First-principles data

Task: estimate the HSE result for C6O3N6 (P21).
Answer: calculated bandgap energy 3.75 eV

Task: estimate the r²SCANh result for Y2(CN2)3 (C2/m, No. 12).
Answer: calculated bandgap energy 3.47 eV

Task: estimate the rev-vdW-DF2 result for ZnSbI (Cmcm).
Answer: calculated bandgap energy 0.32 eV

Task: estimate the DD-r²SCANH with spin-orbit coupling result for skutterudite CoAs3 (Im-3).
Answer: calculated bandgap energy 0.36 eV
In the lab, it shows a band gap of 0.18 eV (skutterudite, polycrystal, hot-pressed, resistivity).

Task: estimate the r²SCAN+rVV10 result for CuZn3AlS5 (P1, No. 1).
Answer: calculated bandgap energy 2.23 eV

Task: estimate the an optimally tuned hybrid with spin-orbit coupling result for phenacite-type Zn2GeO4.
Answer: calculated bandgap energy 5.36 eV
When Zn2GeO4 (R-3) is measured, the band gap is 4.9 eV (300 K).

Task: estimate the r²SCANh result for ordered BeSn0.875Ge0.125As2 (I-4, No. 82).
Answer: calculated bandgap energy 1.34 eV

Q: What does HSEsol give for BaSeF (Cmce)?
A: The calculated bandgap energy is 1.91 eV.